Computed values

Compound & Space group & Method & Result \\
\hline
Ga$_{3}$In$_{3}$Sb$_{5}$P & No. 8 & PET-OMat-S+D3(BJ) (machine-learned potential) & formation enthalpy -0.05 eV atom⁻¹ \\
GaYAg$_{2}$Se$_{4}$ & No. 82 & PBE0 & compression modulus 49 GPa \\
AlCu & P6/mmm & EAM (force field) & lowest zone-center optical phonon frequency (negative if imaginary) 97.75 cm-1 \\
InZnTi$_{4}$O$_{2}$ & No. 187 & PBEsol+DMFT & long-time d-shell moment in the paramagnet (maximum over sites) 0.248 Bohr magnetons; instantaneous d-shell moment (maximum over sites) 1.641 Bohr magnetons; quasiparticle mass renormalization 1.291 \\